Crystal & Symmetry & Case & Theory & Remark & Result \\
\hline
the gas-phase dissociation N2O → N2 + O & - & parent molecule: nitrous oxide & ωB97M-V//ωB97X-D3(BJ) & not checked against measurements & energy required to break the bond at T = 0 K 1.63 eV \\
vulcanite CuTe & Pmmn, No. 59 & r2SCAN-optimized geometry with lattice parameters a < b < c & LAK & without dispersion, so weakly bound layers or chains may lie too far apart; the lattice has imaginary phonons at 295 K in one or more functionals & ballistic conductance per unit area across the (001) plane 0.0559 ×10¹⁵ S/m²; ballistic conductance per unit area across the (100) plane 0.601 ×10¹⁵ S/m²; ballistic conductance per unit area across the (010) plane 0.449 ×10¹⁵ S/m²; ballistic conductance per unit area across the (110) plane 0.632 ×10¹⁵ S/m²; ballistic conductance per unit area across the (101) plane 0.550 ×10¹⁵ S/m²; ballistic conductance per unit area across the (011) plane 0.396 ×10¹⁵ S/m² \\
gaseous Ge(SiH3)4 & - & name: tetrakis(silyl)germane & CCSD(T)//ωB97X-D3(BJ) & - & IP_vert 9.67 eV \\
In$_2$O$_3$ (Ia-3) doped on In sites at an atomic ratio W/(W + In) = 6.25% (1.9×10²¹ cm⁻³) & - & periodic array of neutral dopants, site beside 6 O, at the undoped r2SCAN lattice, site symmetry 2 & r2SCAN meta-GGA & the same calculation in HSE06 missed its lab check; another form is close in energy, and other methods may prefer it & SOC-induced change in the optical effective mass (undoped host, rigid-band approximation, same electron concentration) 0.0 % \\
am-SiO$_2$ with 4.1 F per nm² of surface & - & etch step (*O)2SiF2 + F(g) → (*O)SiF3 + *O• (F• breaking the Si-O back bond, from the Si side), one Si at the site coordinated before the step to F at 1.56 and 1.58 Å and O at 1.60 and 1.61 Å, 1.45 nm² simulation cell & HSE06-D3(BJ)//r2SCAN+rVV10 with a CCSD(T) cluster correction & this method missed its lab check on barriers; one patch of a glass that a learned potential made; one site of one small amorphous model; semilocal DFT tends to lower or remove radicals' barriers; the saddle covers only a later part of the step; the surface is metastable, as it has a lower form & barrier height measured from the initial state of the reaction path -0.08 eV; energy of the TS referenced to the separated reactants 0.17 eV; effective activation energy E$_a$,eff (largest uphill climb from any state to a later one) 0.26 eV \\
MoP & P-6m2 & r2SCAN structure & LAK + Boltzmann transport with a constant mean free path & the same calculation in r2SCAN missed its lab check; the mean Hall coefficient's sign depends on the scattering that is assumed & normal Hall coefficient at 295 K (low field along a, negative for n-type conduction) 1.74 ×10⁻¹⁰ m³/C; 295 K low-field ordinary Hall coefficient (B along c, electrons negative, holes positive) -2.52 ×10⁻¹⁰ m³/C; ordinary R$_H$ at 295 K (low-field limit, directional average, negative if electron-like) 0.323 ×10⁻¹⁰ m³/C \\
5-fold site on the GaF$_3$(01$\bar{1}$2) surface & - & ligand transfer F* + BCl3 → Cl* + BFCl2, which hands Cl to a top Ga atom (originally bonded to 5 F), surface unit cell of 2.01 nm² & r2SCAN+rVV10 & this method missed its lab check on barriers; a lower path may exist; the saddle may be that of another motion & activation energy from the adsorbed state 0.17 eV; energy of the TS referenced to the separated reactants -0.99 eV; activation energy of the reverse reaction, measured from the adsorbed products 0.09 eV \\
wurtzite AlN with Mg on 25% of the cation sites and Mo on 8.33% of the cation sites & - & stress-free, one quasi-random Al32Mg12Mo4N48 cell & HSE06 hybrid DFT & not checked against measurements & a lattice parameter 3.206 Å; c 5.040 Å \\